With r2SCAN with spin–orbit coupling, we obtain for Ag2GaBSe4 (I-4) a undoped conductivity over relaxation time (900 K) of 0.0029 ×10¹⁸ per Ω m s.